Calculated properties

Formula  Space group  System  Method  Calculated band gap [eV]
Li3SbO4  Pmn21  at 3 GPa  HSE06 hybrid DFT  4.46